Computed values

When YLa [R3m, #160] is calculated with DFT-r2SCAN, the shear modulus μ is 22 GPa and the Young's modulus E is 54 GPa.